## Co2Rh3Pt3 (space group Pmmm)
r²SCAN results
Co–Rh nearest-neighbor distance: 2.66 Å
Rh–Pt nearest-neighbor distance: 2.67 Å
shortest Pt–Pt bond length: 2.70 Å

## Ti2SnP (space group R3m)
r²SCAN results
mean atomic volume: 18.0 A^3/atom

## CdSnGeAsP (space group P1)
r²SCAN results
bulk resistivity times mean free path along the axis where the product is largest: 665 ×10⁻¹⁶ Ω m²

## Hf3V2Ga6 (space group Pmmn)
r²SCAN results
Hf 5d electron count per atom (filled states): 3.1
occupied Hf 5d band centre relative to EF: -2.32 eV
V 3d electron count per atom (filled states): 3.9
occupied V 3d band centre relative to EF: -1.49 eV
Ga 4s electron count per atom (filled states): 1.0
occupied Ga 4s band centre relative to EF: -6.78 eV

## AuCu3-type ThSn3 (space group Pm-3m)
r²SCAN results
D(EF) with spin-orbit interaction: 0.70 per eV per atom

## RuCuZn2 (space group Fm-3m), Ru-99 Mossbauer data
r²SCAN results
Ru Mössbauer isomer shift with respect to ruthenium metal: -0.65 mm/s
Ru Mössbauer quadrupole coupling constant e²qQ: 0.00 mm/s

## BaV10O15 (space group Cmce)
r2SCAN+U results
hole effective mass along c: 21 mₑ

## NiPt5Ga2 (space group Pbam)
r²SCAN results
Fermi-level DOS projected onto Ni 3d orbitals (per eV per Ni atom): 0.78
Fermi-level DOS projected onto Pt 5d orbitals (per eV per Pt atom): 0.39
Fermi-level DOS projected onto Ga 4s orbitals (per eV per Ga atom): 0.15
Fermi-level DOS projected onto Ga 4p orbitals (per eV per Ga atom): 0.11

## Ca5Ni4 (space group C2/m)
r²SCAN results
CIELAB lightness L*: 77
CIELAB a*: 1
b* coordinate in CIELAB colour space: -1
chroma (C*ab): 2

## Gd3AlO6 (space group Cmc21)
r²SCAN results
electron density-of-states effective mass: 2.2 mₑ
effective density of states at the conduction band edge at room temperature: 8.2e+19 per cm³
energy separation to the next conduction band of the same spin: 0.19 eV
hole mass: 2.2 mₑ
m*_DOS,h: 3.3 mₑ
effective density of states at the valence band edge at room temperature: 1.5e+20 per cm³

## Sr2BiGeSe5 (space group Cmc21)
HSE06 results
theoretical band gap Eg: 0.00 eV

## Zr5MnAs3 (space group P63/mcm)
r²SCAN results
net magnetization: 0.21 Bohr magnetons per atom

## SrLaNi2Sb2 (space group P-3m1)
r²SCAN results
bare conduction-electron plasma energy Ep: 3.04 eV
lowest bare plasma energy over all polarisations: 0.40 eV
ħω of the lowest plasmon: 12.67 eV
plasmonic FOM (−Re ε/Im ε) at 633 nm: 0.03
solar absorptivity of the opaque material: 55 %
luminous transmittance of a 10 nm thick film: 49 %

## MnFe2Pt5 (space group Cmmm)
r²SCAN results
Bader volume averaged over Mn sites: 9.9 Å³
Bader volume averaged over Fe sites: 9.9 Å³
Bader volume averaged over Pt sites: 17.3 Å³

## V3O(PO4)3 (space group P21/m)
r2SCAN+U results
mean atomic volume: 12.6 A^3/atom

## Sr2IrPt3Sn4 (space group P-4m2)
r²SCAN results
Sn 5p electron count per atom (filled states): 2.9
occupied Sn 5p band centre relative to EF: -3.43 eV